Calculations on Te5Se (P1) with PET-OMAD-S (machine-learned potential) yield a formation energy from the elements of 0.00 eV atom⁻¹.